{"formula": "Nb-doped α-Ga2O3 (R-3c) with 6.25% of the Ga sites substituted (2.6×10²¹ cm⁻³)", "case": "periodic array of neutral dopants, at the undoped r2SCAN lattice, no spin-orbit coupling", "xc": "HSE06 on r2SCAN geometries", "remark": "not checked against measurements", "share of the conduction band edge on Nb [%]": 0.7, "spin splitting of the conduction band edge (minority minus majority) [eV]": 0.037}